First-principles data

Task: estimate the r²SCAN result for Hg2GeSiP4 in I-4, tetragonal.
Answer: electronic contribution to the dielectric constant 13.1, ionic contribution to the dielectric constant 4.36, optical index n 3.62, Δn 0.041, electronic zero-frequency reflectivity R(0) 0.321 and electronic polarisability 33.3 Å³ per formula unit

Q: What does HSE06 give for Ag2SiSe3 in Cc?
A: The electronic contribution to the dielectric constant is 7.14, the optical index n is 2.67, the Δn is 0.252, the electronic zero-frequency reflectivity R(0) is 0.207 and the electronic polarisability is 22.2 Å³ per formula unit.

Q: What does r²SCAN give for AgPtAsS2 in Cmc2_1, orthorhombic?
A: The electronic contribution to the dielectric constant is 15.9, the ionic contribution to the dielectric constant is 3.30, the optical index n is 3.99, the Δn is 0.380, the electronic zero-frequency reflectivity R(0) is 0.359 and the electronic polarisability is 19.3 Å³ per formula unit.

Q: What does HSE06 give for Na5Pr4Si4O16F in I-4, tetragonal?
A: The electronic contribution to the dielectric constant is 2.90, the optical index n is 1.70, the Δn is 0.008, the electronic zero-frequency reflectivity R(0) is 0.068 and the electronic polarisability is 36.8 Å³ per formula unit.